First-principles data

Q: What does r2SCAN+U shifted to the HSE06 gap give for NiFe3Sb2P6O24 (R3)?
A: The long-wavelength limit of the optical refractive index n_∞ is 2.00, the ion-clamped dielectric constant is 4.00, the n(589 nm) is 2.10, the long-wavelength birefringence is 0.119, the refractive-index anisotropy at 589 nm is 0.201 and the lowest photon energy with direct absorption coefficient α_dir ≥ 1 μm⁻¹ is 1.24 eV.

Task: estimate the r2SCAN shifted to the HSE06 gap result for Ca2ThPuN4 (P2/m).
Answer: long-wavelength limit of the optical refractive index n_∞ 2.72, ion-clamped dielectric constant 7.41, n(589 nm) 3.57, long-wavelength birefringence 0.390, refractive-index anisotropy at 589 nm 1.426 and lowest photon energy with direct absorption coefficient α_dir ≥ 1 μm⁻¹ 1.79 eV

Q: What does r2SCAN+rVV10 shifted to the HSE06 gap give for NaYI4O12 (Cc)?
A: The long-wavelength limit of the optical refractive index n_∞ is 1.99, the ion-clamped dielectric constant is 3.97, the n(589 nm) is 2.04, the long-wavelength birefringence is 0.075, the refractive-index anisotropy at 589 nm is 0.082 and the Abbe value is 27.

Task: estimate the r2SCAN shifted to the HSE06 gap + SOC result for Tl2Zn(H2P2O7)2·2H2O (P-1).
Answer: long-wavelength limit of the optical refractive index n_∞ 1.65, ion-clamped dielectric constant 2.72, n(589 nm) 1.67, long-wavelength birefringence 0.032, refractive-index anisotropy at 589 nm 0.032 and Abbe value 48